Calculated properties

CuInSn [R-3m, #166], (11-20) surface plane, 6.7-Å-thick slab | MS0 (remark: doubtful: it includes the strain energy of another functional's geometry) | surface formation energy 0.7 J m⁻²
Cr4Al3 [I4/mmm, #139], Ga(Al) defect (next to 8 Al and 6 Cr), 1 out of 15 | DFT-PBEsol | ΔE_sub 0.2 eV
Ba2MgAu6Si [R-3m, #166], (11-20) surface plane, 13.5-Å-thick slab | DFT-PBEsol | density of electronic states g(E) within roughly 0.2 eV on either side of the Fermi level 0.397 states/eV per atom
Ta4Ru [I4/m, #87], (100) surface plane, 10.8-Å-thick slab | DFT-r2SCAN | vacuum work function 3.8 eV
SrRhPF [P4/nmm, #129], S(P) defect, 1 out of 8 | DFT-HSE06 (remark: doubtful: it includes the strain energy of another functional's geometry) | ΔE_sub -0.3 eV
BaCu2Al, thin film exposing the (10-10) face, around 7 Å in thickness, indices relative to the ordered structure's axes, outermost Cu exchanged for Ag | DFT-HSE06 (remark: doubtful) | density of electronic states g(E) within roughly 0.2 eV on either side of the Fermi level 0.424 states/eV per atom
Sb3AsTe3 [C2/m, #12], neutral Te(Sb) defect (site 3 of 3), relative to the pure elements, supercell of 42 atoms | rev-vdW-DF2 (remark: doubtful: it includes the strain energy of another functional's geometry) | energy of formation 0.9 eV
Sc4TiN5 [I4/mmm, #139], (110) surface plane, 8.8-Å-thick slab | DFT-HSE06 | computed bandgap energy 0.0 eV
KCuHfS3 [Cmcm, #63], neutral v(Cu) defect, relative to the pure elements, supercell of 36 atoms | SevenNet-0+D3(BJ) (machine-learned potential) | energy of formation 0.6 eV
Pd3NiSe8 [C2/m, #12] | DFT (LDA) | computed bandgap energy 0.0 eV
YTi2Ga2 [I4/mmm, #139], (100) surface plane, 8.0-Å-thick slab | SCAN+rVV10 | net spin moment 0.6 μB per atom
RuInO4 [P2/c], (001) surface, 5.2 Å film | DFT-HSE06 (remark: not the ground state) | maximum site-projected spin moment 0.546 Bohr magnetons